Simulation summary

formula & space group & system & functional & remark & result & experiment \\
\hline
NaMnFe3W2O12 & R3 & - & r2SCAN+U & - & density ρ 5.56 g/cm^3; energy above the lowest-energy combination of other phases 113 meV atom⁻¹ & - \\
C3 Ca4 & Pc & - & DFT (r2SCAN) & - & net spin moment 0.00 μB/atom & - \\
Ge4 Sb2 Sn3 Te10 Zn11 & I-4m2 & - & r2SCAN+rVV10 & - & volume per atom 28.3 Å³/atom & - \\
RbPO3 & P212121 & - & DFT (r2SCAN) & - & B0 29 GPa & - \\
Mo4 N5 Y1 & Pmma & - & DFT (r2SCAN) & - & energy above the lowest-energy combination of other phases 4 meV atom⁻¹ & - \\
Y2Ti2Si3 & Cmcm & - & DFT (r2SCAN) & - & E_form -0.74 eV/atom & - \\
Zn2ScAlSe5 & R3m & - & optB86b-vdW & - & net spin moment 0.00 μB/atom & - \\
F1 O3 Sr1 V1 & P-62c & - & r2SCAN+rVV10 & - & net spin moment 0.00 μB/atom & - \\
Gd3Al5O12 & Ia-3d & - & DFT (r2SCAN) & - & E_form -3.52 eV/atom & - \\
Ti2MoFe6 & R-3m & (0001) surface & DFT (r2SCAN) & - & surface energy 2.78 J m⁻² & - \\
Hg2Ni2O7 & Fd-3m & double counting: following, bands: pbesol, kelvin: 600 & PBEsol+DMFT at 600 K, paramagnetic & - & Eg (DMFT, paramagnetic) 0.0 eV; DMFT mass renormalization 1.03; Sommerfeld coefficient γ per formula unit from DMFT 11.5 mJ/(mol K²); largest screened local moment along one axis from paramagnetic DMFT 0.05 Bohr magnetons; largest instantaneous local magnetic moment along one axis from DMFT 1.24 Bohr magnetons & - \\
triniobium aluminide (Nb3Al) & P4/mmm & - & DFT (r2SCAN) & - & density ρ 7.27 g/cm^3; energy above the lowest-energy combination of other phases 64 meV atom⁻¹; energy of cohesion 5.92 eV/atom; density of states at the Fermi level 0.61 per eV per atom & Nb3Al (A15, Pm-3n): density = 7.3 g/cm³ \\
Nb1 Sr1 & Pbcm & - & DFT (r2SCAN) & the magnetic order is undecided & largest site-resolved magnetic moment 0.07 Bohr magnetons; spontaneous magnetization 0.00 T; absolute value of the spin polarization at EF 4 % & - \\
Ta3B & P-3m1 & - & DFT (r2SCAN) & - & density ρ 14.76 g/cm^3; energy above the lowest-energy combination of other phases 265 meV atom⁻¹; energy of cohesion 7.72 eV/atom; density of states at the Fermi level 0.76 per eV per atom & - \\
Ba1 Hf1 Se3 & Pnma & - & DD-RSH-CAM with spin-orbit coupling & - & calculated Eg^dir − Eg (DD-RSH-CAM) 0.00 eV & - \\
Cr1 Cu1 O4 Ti1 & P2/m & - & r2SCAN+U & - & calculated minimum direct energy gap 1.26 eV & - \\